Simulation summary

formula  case  theory  remark  mean polar off-centring of titanium along the a axis [Å]  average Ti polar off-centering along b [Å]  c component of the average Ti polar displacement [Å]
BaTiO3-based perovskite alloy with 3 La on the Ba sublattice and 3 Al on the Ti sublattice per 8 formula units  solid solution modeled by a single SQS, zero applied stress, Cm space group, a ≤ b ≤ c in pseudocubic notation  DFT (LDA)  not checked against measurements; includes local shifts around the defects  0.005  0.002  0.002
rutile TiO2 with 1 C for Ti in 16 formula units  stress-free, space group Cm, the ideal rutile cell's axes a ≤ b  r²SCAN+rVV10  not checked against measurements; undoped rutile TiO2 comes out much too soft; includes local shifts around the defects  0.005  0.042  0.000
CaTiO3-based perovskite alloy with 1 Sr on the Ca sublattice and 1 Hf on the Ti sublattice per 8 formula units  P1, one SQS, σ_ij = 0, pseudocubic frame with a ≤ b ≤ c  DFT (PBEsol)  not checked against measurements; the perovskite cell's tilts and polarity may come from its cation order; includes local shifts around the defects  0.001  0.056  0.056